First-principles data

Si(111), with one H on each top Si atom, C atom (in C9H24HfN3; bonded to 2 H, N and C; one of 3 alike) of the adsorbed product of the step Si-H* + Hf(NEtMe)4 → Si-Hf(NEtMe)3* + HNEtMe, coverage 0.87 per nm² by r²SCAN ΔSCF on r²SCAN+rVV10 geometries (remark: its lab check passed, but had no case like this; the product may have lower forms) → binding energy Eb of the carbon 1s level with respect to the vacuum level of the surface without adsorbates (calibrated to one measured line) 290.88 eV
surface-hydroxylated (0001) α-Al2O3 (areal density of bridging OH = 15.3 nm⁻²), C atom (in C5HF6O2, which has no bond to the surface; bonded to H and 2 C) of reacted hexafluoroacetylacetone (enol) (split into C5HF6O2 (with no bond to the surface) and H (on O)), coverage 0.73 × 10¹⁴ cm⁻² by HSE06 ΔSCF on r²SCAN+rVV10 geometries (remark: its lab check passed, but had no case like this; other products may be lower) → binding energy Eb of the carbon 1s level with respect to the vacuum level of the surface without adsorbates (calibrated to one measured line) 288.94 eV
hydroxylated α-cristobalite SiO2(101) (single silanols, 4.9 OH/nm²), C atom (in C7H20HfN3; bonded to 2 H, N and C; one of 2 alike) of the adsorbed product of the step O-Hf(NEtMe)3* + MeNH2 → O-Hf(NHMe)(NEtMe)2* + HNEtMe (earlier: Hf(NEtMe)4 binds at O-H and loses NEtMe as HNEtMe), coverage 0.61 × 10¹⁴ cm⁻² by PBEsol ΔSCF on r²SCAN+rVV10 geometries (remark: its lab check passed, but had no case like this; the product may have lower forms) → binding energy Eb of the carbon 1s level with respect to the vacuum level of the surface without adsorbates (calibrated to one measured line) 290.64 eV
bare a-InGaZnO4, C atom (bonded to 3 H and C; C-C 1.52 Å) of intact adsorbed AlMe2(OiPr), coverage 0.86 × 10¹⁴ cm⁻² by PBEsol ΔSCF on r²SCAN+rVV10 geometries (remark: its lab check passed, but had no case like this; one small patch, and a learned potential made the glass) → binding energy Eb of the carbon 1s level with respect to the vacuum level of the surface without adsorbates (calibrated to one measured line) 289.96 eV
clean h-La2O3(0001) surface, C atom (in C6H18HfN3; bonded to 3 H and N; one of 6 alike) of the adsorbed product of the step Hf(NMe2)4 → Hf(NMe2)3* + NMe2*, coverage 0.83 × 10¹⁴ cm⁻² by HSE06 ΔSCF on r²SCAN+rVV10 geometries (remark: its lab check passed, but had no case like this; the product may have lower forms; a little less sure, as it converged slowly) → binding energy Eb of the carbon 1s level with respect to the vacuum level of the surface without adsorbates (calibrated to one measured line) 289.64 eV
hydroxylated monoclinic HfO2(-111) surface (2.3 terminal OH/nm², 2.3 bridging OH/nm²), C atom (bonded to 3 H and Ga; C-Ga 1.97 Å) of intact adsorbed GaMe3, coverage 0.76 × 10¹⁴ cm⁻² by HSE06 ΔSCF on r²SCAN+rVV10 geometries (remark: its lab check passed, but had no case like this) → binding energy Eb of the carbon 1s level with respect to the vacuum level of the surface without adsorbates (calibrated to one measured line) 288.34 eV
pristine Ru(0001), C atom (in C10H9Ru; bonded to H, 2 C and Ru; one of 7 alike) of the adsorbed product of the step RuCp2 → C10H9Ru* + H* (RuCp2 dissociates at a C-H bond of a ring), coverage 0.99 × 10¹⁴ cm⁻² by RPBE ΔSCF on r²SCAN+rVV10 geometries (remark: its lab check passed, but had no case like this; the product may have lower forms; the hole is probably overscreened in this small cell; a charge-transfer final state, so the main line may lie higher) → C 1s core-electron binding energy (CEBE) from EF on a scale anchored to one measured line 284.89 eV
pristine C54 TiSi2(001), C atom (bonded to 2 H, C and S) of intact adsorbed EtSH, coverage 0.64 × 10¹⁴ cm⁻² by RPBE ΔSCF on r²SCAN+rVV10 geometries (remark: its lab check passed, but had no case like this; the thin slab distorts; the surface is metastable, as it has a lower form) → C 1s core-electron binding energy (CEBE) from EF on a scale anchored to one measured line 285.69 eV
gaseous hexane, C atom (bonded to 2 H and 2 C; the higher in binding energy of 2 such; one of 2 alike), free molecule by r²SCAN ΔSCF on r²SCAN+rVV10 geometries → C 1s CEBE (vs. vacuum, calibrated to one measured line) 290.41 eV, XPS chemical shift of C 1s vs. C bonded to 4 H in CH4(g) -0.43 eV, initial-state contribution to the C 1s core-level shift relative to C bonded to 4 H in gas-phase CH4 0.36 eV, final-state component ΔE_final of the C 1s shift from C bonded to 4 H in CH4 gas -0.79 eV
bare monoclinic ZrO2(-111), C atom (in C5H7O2; bonded to 3 H and C; one of 2 alike) of reacted acetylacetone (enol) (split into C5H7O2 (on Zr) and H (on O)), coverage 0.75 per nm² by HSE06 ΔSCF on r²SCAN+rVV10 geometries (remark: its lab check passed, but had no case like this; other products may be lower) → binding energy Eb of the carbon 1s level with respect to the vacuum level of the surface without adsorbates (calibrated to one measured line) 290.18 eV
pristine Co(0001), C atom (bonded to H, O and C, and to Co of the surface) of intact adsorbed MeCHO, coverage 1.19 × 10¹⁴ cm⁻² by RPBE ΔSCF on r²SCAN+rVV10 geometries → C 1s core-electron binding energy (CEBE) from EF on a scale anchored to one measured line 284.83 eV
pristine Mo(110), C atom (in C4H10AlO; bonded to 3 H and C; 3.7 Å above the adsorbate-free surface's top heavy atom) of reacted AlMe2(OiPr) (split into C4H10AlO (on Mo) and CH3 (on Mo)), coverage 0.89 × 10¹⁴ cm⁻² by RPBE ΔSCF on r²SCAN+rVV10 geometries (remark: its lab check passed, but had no case like this; other products may be lower) → C 1s core-electron binding energy (CEBE) from EF on a scale anchored to one measured line 285.20 eV
gaseous N,N'-di-tert-butylacetamidine (HtBu-amd), C atom (bonded to 3 H and C; C-C 1.53 Å; the highest in binding energy of 3 such), free molecule by HSE06 ΔSCF on r²SCAN+rVV10 geometries → C 1s CEBE (vs. vacuum, calibrated to one measured line) 290.42 eV, XPS chemical shift of C 1s vs. C bonded to 4 H in CH4(g) -0.42 eV
gaseous diisopropylzinc (Zn(iPr)2), C atom (bonded to 3 H and C; one of 4 alike), free molecule by HSE06 ΔSCF on r²SCAN+rVV10 geometries (remark: its lab check passed, but lacked some of these elements) → C 1s CEBE (vs. vacuum, calibrated to one measured line) 290.23 eV, XPS chemical shift of C 1s vs. C bonded to 4 H in CH4(g) -0.61 eV
bare RuAl(110), C atom (in C14H17Ru; bonded to 3 C and Ru; one of 2 alike) of reacted Ru(EtCp)2 (split into C14H17Ru (on Al and Ru) and H (on Ru)), coverage 1.00 per nm² by r²SCAN ΔSCF on r²SCAN+rVV10 geometries (remark: its lab check passed, but had no case like this; other products may be lower) → C 1s core-electron binding energy (CEBE) from EF on a scale anchored to one measured line 284.65 eV
bare, unpassivated (10-10) AlN, C atom (bonded to 3 H and Al, and to Al of the surface) of intact adsorbed AlMe3, coverage 1.08 × 10¹⁴ cm⁻² by r²SCAN ΔSCF on r²SCAN+rVV10 geometries (remark: its lab check passed, but had no case like this; at best metastable, as a reacted form is lower) → binding energy Eb of the carbon 1s level with respect to the vacuum level of the surface without adsorbates (calibrated to one measured line) 288.84 eV
gaseous tert-butylhydrazine (tBuNHNH2), C atom (bonded to 3 H and C; one of 3 alike), free molecule by PBEsol ΔSCF on r²SCAN+rVV10 geometries → C 1s CEBE (vs. vacuum, calibrated to one measured line) 290.25 eV, XPS chemical shift of C 1s vs. C bonded to 4 H in CH4(g) -0.59 eV
clean β-Si3N4(0001) surface, C atom (in C3H8N; bonded to 2 H, N and C) of the adsorbed product of the step Hf(NEtMe)4 → Hf(NEtMe)3* + NEtMe*, coverage 0.67 × 10¹⁴ cm⁻² by r²SCAN ΔSCF on r²SCAN+rVV10 geometries (remark: its lab check passed, but had no case like this; the surface is metastable, as it has a lower form; the product may have lower forms) → binding energy Eb of the carbon 1s level with respect to the vacuum level of the surface without adsorbates (calibrated to one measured line) 290.84 eV
bare, unpassivated (100) MgO, C atom (in C2H3O2; bonded to 3 H and C) of reacted acetic acid (split into C2H3O2 (on Mg) and H (on O)), coverage 0.71 × 10¹⁴ cm⁻² by PBEsol ΔSCF on r²SCAN+rVV10 geometries (remark: other products may be lower) → binding energy Eb of the carbon 1s level with respect to the vacuum level of the surface without adsorbates (calibrated to one measured line) 289.84 eV
gaseous acetonitrile (MeCN), C atom (bonded to 3 H and C), free molecule by r²SCAN ΔSCF on r²SCAN+rVV10 geometries → C 1s CEBE (vs. vacuum, calibrated to one measured line) 292.81 eV, XPS chemical shift of C 1s vs. C bonded to 4 H in CH4(g) 1.97 eV, initial-state contribution to the C 1s core-level shift relative to C bonded to 4 H in gas-phase CH4 2.11 eV, final-state component ΔE_final of the C 1s shift from C bonded to 4 H in CH4 gas -0.14 eV
bare, unpassivated (100) TiN, C atom (in C5H5; bonded to H and 2 C, and to Ti of the surface; one of 2 alike) of the adsorbed product of the step RuCp2 → Ru(C5H5)* + C5H5*, coverage 0.86 × 10¹⁴ cm⁻² by r²SCAN ΔSCF on r²SCAN+rVV10 geometries (remark: its lab check passed, but had no case like this; the product may have lower forms) → C 1s core-electron binding energy (CEBE) from EF on a scale anchored to one measured line 284.42 eV